Computed values

PBE0 run on magnesium oxide, N_O–F_O (remark: F_O–N_O(+4) may not be converged) finished: association energy (F_O^+ + N_O^3+ ⇌ (F_O-N_O)^4+, energy cost of separating the pair) = -0.80 eV
HSE run on monoclinic HfO2 (space group P21/c), S on O's site next to interstitial Li (remark: some electrons of S_O–Li_i(-1) may be the host's own; some electrons of Li_i(-1) may be the host's own; a level of S_O–Li_i may be missing) finished: association energy (Fermi energy at the conduction band edge, energy cost of separating the pair) = 0.31 eV
HSE run on gallium arsenide, Li_i–Cu_Ga finished: association energy (Fermi energy at the valence band edge, energy cost of separating the pair) = 0.37 eV, association energy (Fermi energy at mid-gap, energy cost of separating the pair) = 0.89 eV, association energy (Fermi energy at the conduction band edge, energy cost of separating the pair) = 0.89 eV, association energy (neutral defects, energy cost of separating the pair) = 1.72 eV
r²SCAN run on alpha-quartz SiO2 (space group P3221), S on O's site next to Sn on Si's site finished: association energy (S_O^+ + Sn_Si^0 ⇌ (S_O-Sn_Si)^+, energy cost of separating the pair) = 0.66 eV, association energy (S_O^0 + Sn_Si^0 ⇌ (S_O-Sn_Si)^0, energy cost of separating the pair) = 0.84 eV
PBE0 run on aluminum nitride, Zr_Al–Hf_Al finished: association energy (Hf_Al^+ + Zr_Al^+ ⇌ (Hf_Al-Zr_Al)^2+, energy cost of separating the pair) = -0.55 eV, association energy (Hf_Al^+ + Zr_Al^0 ⇌ (Hf_Al-Zr_Al)^+, energy cost of separating the pair) = 0.51 eV, association energy (Hf_Al^0 + Zr_Al^0 ⇌ (Hf_Al-Zr_Al)^0, energy cost of separating the pair) = 1.25 eV, association energy (Hf_Al^0 + Zr_Al^- ⇌ (Hf_Al-Zr_Al)^-, energy cost of separating the pair) = 1.57 eV
PBE0 run on ordered Hf0.5Zr0.5O2 (space group Pc), v_Hf–F_O, compositionally ordered alloy (remark: F_O–v_Hf(+1) can rearrange into a lower defect; the host may rearrange around F_O–v_Hf(+1); F_O–v_Hf can rearrange into a lower defect; v_Hf(0) can rearrange into a lower defect; the host may rearrange around v_Hf(0); v_Hf can rearrange into a lower defect) finished: association energy (F_O^+ + v_Hf^0 ⇌ (F_O-v_Hf)^+, energy cost of separating the pair) = 0.52 eV
r²SCAN run on c-indium oxide, v_In–Mg_In (remark: the host may rearrange around Mg_In–v_In(+1); the host may rearrange around v_In(+1)) finished: association energy (Mg_In^0 + v_In^+ ⇌ (Mg_In-v_In)^+, energy cost of separating the pair) = 0.95 eV
HSE run on alpha-Al2O3 (space group R-3c), F on O's site next to interstitial H finished: association energy (Fermi energy at mid-gap, energy cost of separating the pair) = -0.12 eV, association energy (Fermi energy at the conduction band edge, energy cost of separating the pair) = 0.58 eV, association energy (neutral defects, energy cost of separating the pair) = 4.12 eV
HSE run on 2H-molybdenum disulfide, v_S–F_S (remark: F_S–v_S(+1) has its parts in two layers) finished: association energy (F_S^+ + v_S^0 ⇌ (F_S-v_S)^+, energy cost of separating the pair) = 0.01 eV
HSE run on monoclinic gallium oxide, S_O–C_O finished: association energy (Fermi energy at mid-gap, energy cost of separating the pair) = 0.47 eV, association energy (Fermi energy at the conduction band edge, energy cost of separating the pair) = 0.58 eV, association energy (neutral defects, energy cost of separating the pair) = 1.29 eV
PBE0 run on m-zirconia, F_i–La_Zr (remark: the host may rearrange around La_Zr–F_i(0); the host may rearrange around F_i(0); F_i can rearrange into a lower defect) finished: association energy (La_Zr^0 + F_i^0 ⇌ (La_Zr-F_i)^0, energy cost of separating the pair) = 2.43 eV
HSE run on diamond cubic Si (space group Fd-3m), As on Si's site next to interstitial O finished: association energy (Fermi energy at the valence band edge, energy cost of separating the pair) = 0.15 eV, association energy (Fermi energy at mid-gap, energy cost of separating the pair) = 0.15 eV, association energy (Fermi energy at the conduction band edge, energy cost of separating the pair) = 0.15 eV, association energy (neutral defects, energy cost of separating the pair) = 0.15 eV
HSE run on hexagonal La2O3 (space group P-3m1), Y on La's site next to interstitial O finished: association energy (Fermi energy at mid-gap, energy cost of separating the pair) = 0.22 eV, association energy (neutral defects, energy cost of separating the pair) = 0.24 eV
r²SCAN run on gallium nitride, Ga_i–Cd_Ga finished: association energy (Cd_Ga^- + Ga_i^3+ ⇌ (Cd_Ga-Ga_i)^2+, energy cost of separating the pair) = 2.39 eV, association energy (Cd_Ga^- + Ga_i^+ ⇌ (Cd_Ga-Ga_i)^0, energy cost of separating the pair) = 0.92 eV
HSE run on cubic scandium oxide, v_O–Si_Sc finished: association energy (Fermi level at the host's own trapped hole's level, energy cost of separating the pair) = 0.67 eV, association energy (Fermi energy at mid-gap, energy cost of separating the pair) = 0.67 eV, association energy (Fermi energy at the conduction band edge, energy cost of separating the pair) = 1.87 eV, association energy (neutral defects, energy cost of separating the pair) = 1.02 eV
HSE run on zinc oxide, F_O–Ag_Zn finished: association energy (Ag_Zn^0 + F_O^+ ⇌ (Ag_Zn-F_O)^+, energy cost of separating the pair) = 0.52 eV, association energy (Ag_Zn^- + F_O^+ ⇌ (Ag_Zn-F_O)^0, energy cost of separating the pair) = 0.91 eV